{"compound": "MoVC", "space_group": "I-4m2, No. 119", "method": "DFT-LDA", "DOS within ~0.2 eV of EF [states/eV per atom]": 0.698}
{"compound": "wurtzite mercury(II) telluride", "system": "(10-10) surface plane, 15.9 Å thick film", "method": "PBEsol+D3(BJ)", "IP [eV]": 4.9, "measured": "HgTe (F-43m): ionisation energy 5.5 eV (photoelectric threshold)"}
{"compound": "CoAl", "system": "(110) film, about 10 Å thick", "method": "GGA-PBEsol", "electron work function [eV]": 4.9}
{"compound": "In4SbAs3", "space_group": "P-43m, No. 215", "system": "neutral As vacancy, calculated in a cell of 32 atoms", "method": "B3LYP", "cell spin magnetic moment [Bohr magnetons]": 1, "largest single-site spin moment (m_max) [Bohr magnetons]": 0.040}
{"compound": "AlGaAsSb", "space_group": "P3m1, No. 156", "method": "DFT-LDA", "remark": "without LO-TO splitting", "top zone-centre optical mode [cm-1]": 331}
{"compound": "Nb4CuLi11S16", "space_group": "I-42m, No. 121", "method": "r²SCAN", "a [Å]": 12.13, "lattice constant c [Å]": 11.78}
{"compound": "GaAuS3", "space_group": "Cc", "method": "PET-MAD-S 1.6 (machine-learned potential)", "compression modulus [GPa]": 32}
{"compound": "TaK3Sb2O9", "space_group": "P-3m1, No. 164", "system": "neutral O vacancy (next to 1 Sb and 1 Ta), pure-element reservoirs, 30-atom supercell", "method": "GGA-PBEsol", "remark": "doubtful: it includes the strain energy of another functional's geometry", "ΔEf [eV]": 3.5}
{"compound": "InGaAl4N6", "space_group": "P3m1", "system": "neutral In-on-Al antisite (site 1 of 4), 36-atom cell, from the pure elements", "method": "GGA-PBEsol", "ΔEf [eV]": 3.1}
{"compound": "BiSbSeTe2", "space_group": "P21/m, No. 11", "system": "nanosheet, thickness 1 layer", "method": "r²SCAN+D3(BJ)", "IP [eV]": 5.3}
{"compound": "rutile-type calcium dibromide", "method": "r²SCAN", "a [Å]": 6.809, "lattice constant c [Å]": 4.360, "mass per unit volume [g/cm^3]": 3.284, "mean NN distance [Å]": 2.897, "shortest interatomic distance d_min [Å]": 2.897, "measured": "CaBr2 (Pnnm): density 3.353 g/cm³ (given as specific gravity)"}
{"compound": "GaInAlN3", "space_group": "C2/m", "system": "(100) surface, 22.5 Å film", "method": "r²SCAN", "CBM depth below vacuum [eV]": 6.4}